RPBE molecular dynamics predicts that one impact of a neutral 25 eV Kr atom on Si(100)-2×1 fully covered by Cl-Si-Si-Cl dimers (incident along the normal, aimed at a point 0.1 Å from the highest Si atom, on a line that passes 0.75 Å from Cl 1.9 Å above the top and 0.10 Å from Si at the top, slab at 0 K) (remark: not checked against measurements; one trajectory, not a mean) has a count of broken slab bonds among the remaining atoms after relaxation of 4 and a post-relaxation number of new bonds between the remaining slab atoms of 5.